Within r2SCAN, the (100) face of tetragonal CuScOS (P4/nmm, no. 129) (thickness t = 3.6 Å) is found to have an ionization potential of 4.57 eV. monoclinic tantalum niobium cobalt phosphide (Ta<sub>3</sub>NbCo<sub>4</sub>P<sub>4</sub>) (Pm, no. 6) was studied in r2SCAN, where its E<sub>form</sub> equals -0.82 eV atom⁻¹. Ca substituting for La in LaFeIrSi2 (I-4m2) (1 in 5) was studied in HSE06 (remark: doubtful: it includes the strain energy of another functional's geometry), where its ΔE<sub>sub</sub> equals 1.05 eV. Within HISS, the (100) surface of SnGe5 (Cmc21) (12.3 Å film, hydrogen-capped) is found to have a CBM depth below vacuum of 3.19 eV. trigonal lanthanum nickel boride (LaNi<sub>4</sub>B) (P-31m, no. 162) was studied in HSE06, where its mean density of states in a window of roughly ±0.4 eV centred on E<sub>F</sub> equals 0.331 states/eV per atom. Within HSE06, cubic niobium rhodium antimonide (NbRhSb) (F-43m, no. 216) (remark: doubtful: it includes the strain energy of another functional's geometry) is found to have an E<sub>form</sub> of -0.55 eV atom⁻¹. Within vdW-DF2, the (101) face of tetragonal ordered Li<sub>2</sub>S<sub>0.5</sub>Se<sub>0.5</sub> (P4/mmm, no. 123) (thickness t = 13.4 Å) is found to have an ionization potential of 4.87 eV. Within r2SCAN+rVV10, the (001) face of orthorhombic Ti-Mo compound TiMo (Pmmn, no. 59) (thickness t = 8.9 Å) is found to have a surface energy of 2.55 J/m^2. Hg2Zn3Se3Te2 (R3m) was studied in MACE-MPA-0 (machine-learned potential) (remark: without LO-TO splitting), where its maximum zone-center phonon frequency (no LO-TO splitting) equals 196 cm-1. Within PBEsol, a (100)-cut slab of V-W-Ru compound VWRu (approximately 8 Å thick, with Os on the outermost Ru sites) is found to have a calculated energy band gap of 0.00 eV. Within SG4, neutral antisite germanium on the phosphorus sublattice in cubic Ge<sub>3</sub>P<sub>4</sub> (P-43m, no. 215) (28 atoms per supercell) is found to have a calculated gap between the highest occupied and lowest unoccupied levels of 0.000 eV. Zirconium on the tantalum site in L12 Ir<sub>3</sub>Ta (on 1 of 8 sublattice sites) was studied in r2SCAN, where its a equals 3.912 Å, its ⟨d<sub>NN</sub>⟩ (dopant site, 12-fold coordination) equals 2.796 Å and its change in cell volume per atom equals 0.509 %.